Calculated properties

CaAg3Ga2 [No. 65], -1% (001) biaxial strain / HISS / volume 20 Å³ per atom
InGaS3 [Cmc21] / LDA (remark: without LO-TO splitting) / highest Γ-point phonon frequency 390 1/cm
YLuO2H2 [P-4m2] / vdW-DF2 / orientationally averaged effective hole mass (harmonic average) 1.596 m0
Sc2InN3 [No. 71], +3% strain along [100], no Poisson relaxation / r2SCANh / theoretical lowest direct band-gap energy E_dir 2.774 eV
TaZr2CN2 [No. 44] / PBEsol / polycrystalline P-wave velocity 7.313 km s⁻¹ / v_t (polycrystal) 4.254 km s⁻¹ / θ_D^el 621.4 K
MgHgZnTe3 [No. 3] / AM05 / volume 29 Å³ per atom
SrPb5Te6 [No. 12] / MACE-MPA-0 (machine-learned potential) / shear modulus (VRH average) 19.84 GPa / VRH Young's modulus 50.50 GPa / Poisson's ratio from the Hill-averaged bulk and shear moduli 0.273 / polycrystalline P-wave velocity 2.955 km s⁻¹ / v_t (polycrystal) 1.652 km s⁻¹ / θ_D^el 165.9 K
Mg4Bi2AsPO12 [No. 38] / PBEsol+D3(BJ) (remark: doubtful: it includes the strain energy of another functional's geometry) / Mg2BiPO6–Mg2BiAsO6 mixing energy (Cmcm endmembers as reference) 2.698 meV atom⁻¹
Al2Te2ClBr [No. 8] / r2SCAN+D3(BJ) / effective mass of electrons 0.35 m0
La2NiP2 [No. 139], +1.5% (100) biaxial strain / HSE06 / average DOS within approximately ±0.2 eV of the Fermi level 0.141 states/eV per atom / energy difference ΔE with respect to the unstrained lattice 4.503 meV atom⁻¹ / average in-plane stress (tensile positive) 1.908 GPa
NaLi2AcP2 [No. 164], -1.5% (0001) biaxial strain / HISS+SOC / theoretical lowest direct band-gap energy E_dir 1.965 eV
Pd2InSn [P4/mmm] / N12 / volume 18 Å³ per atom